DFT results

1. CaBe2N2 in #140, partner: Ag(111): r2SCAN work of adhesion at the interface with Ag(111) calculated with the r2SCAN functional 0.40 J/m2, wetting ratio W_ad/2γ with Ag(111) (r²SCAN) 0.22, interfacial energy with Ag(111) (r2SCAN) 1.60 J/m2